Simulation summary

Mn5FeGeGa (Amm2) | DFT (PBEsol) | net spin moment 1.08 μ_B/atom
Pt4NiAg(101) slab (P4/mmm), 8.0 Å film | DFT (PBEsol) | net spin moment 0.27 μ_B/atom